Computed values

the product complex (PC) for the ligand exchange GaH$_2$F(g) + AlH$_3$(g) → GaH$_3$(g) + AlH$_2$F(g) (multiplicity: singlet) was studied in PW6B95-D3(BJ)//ωB97X-D3(BJ) (remark: not checked against measurements), where its enthalpy relative to the separated reactants at 298 K equals -202.4 kJ/mol.
Within PW6B95-D3(BJ)//ωB97X-D3(BJ), the reactant complex of the gas-phase abstraction Ni(tmeda)Cl2 + Cl → Ni(CH3N(CH3)CH2CHN(CH3)CH3)Cl2 + HCl (doublet; tmeda: tetramethylethylenediamine) (remark: not checked against measurements; spin-contaminated) is found to have an enthalpy relative to the separated reactants at 298 K of -96.2 kJ/mol.